Calculated properties

1. VHfCN (space group P4/mmm): MACE-MPA-0 (machine-learned potential) softest optical mode frequency at q = 0 (negative if unstable) 99.41 cm-1
2. MgZn₂ (space group Fd-3m), in the MgCu₂ lattice: SevenNet-0 (machine-learned potential) softest optical mode frequency at q = 0 (negative if unstable) 80.55 cm-1
3. Lu₃C₂I (space group P-3m1): PBE softest optical mode frequency at q = 0 (negative if unstable) 24.56 cm-1
4. InAlAsSb (space group R3m): PBEsol softest optical mode frequency at q = 0 (negative if unstable) 44.03 cm-1
5. AgBiCl4 (space group C2/m): PET-MAD-S 1.6+D3(BJ) (machine-learned potential) softest optical mode frequency at q = 0 (negative if unstable) 28.55 cm-1
6. Mo₂SSe₃ (space group P3m1), biaxially strained by +1.5% in the (0001) plane: PBE+D3(BJ) softest optical mode frequency at q = 0 (negative if unstable) 30.02 cm-1
7. CdZnS₂ (space group P-6m2): LDA softest optical mode frequency at q = 0 (negative if unstable) -26.57 cm-1
8. MgCrO2 (space group R-3m): PET-OMat-S (machine-learned potential) (remark: not the ground state) softest optical mode frequency at q = 0 (negative if unstable) -392.4 cm-1
9. rhombohedral Sb (space group R-3m), +1.5% uniaxial strain along [0001]: r2SCAN softest optical mode frequency at q = 0 (negative if unstable) 117.5 cm-1
10. Ca₂ZnO₂Cl₂ (space group I4/mmm), 15 GPa: PBEsol softest optical mode frequency at q = 0 (negative if unstable) 129.7 cm-1
11. wurtzite InAs (space group P6₃mc), biaxially strained by +3% in the (0001) plane: GFN1-xTB (tight binding) softest optical mode frequency at q = 0 (negative if unstable) 22.14 cm-1
12. Ag2CoSn (space group P4/nmm): PET-OMat-S (machine-learned potential) softest optical mode frequency at q = 0 (negative if unstable) 58.31 cm-1
13. Pb₆SeS₂Te₃ (space group P31m), in the Hg₆SeS₂Te₃ lattice: PBEsol softest optical mode frequency at q = 0 (negative if unstable) -46.24 cm-1
14. YZnSn (space group Imma): PET-OMat-S (machine-learned potential) softest optical mode frequency at q = 0 (negative if unstable) -40.46 cm-1
15. Cu₂ScGaO₄ (space group P-3m1): RPBE softest optical mode frequency at q = 0 (negative if unstable) 49.69 cm-1
16. 2H-AgCoO2 (space group P63/mmc), +2.25% biaxial strain in the (0001) plane: PBEsol softest optical mode frequency at q = 0 (negative if unstable) 43.42 cm-1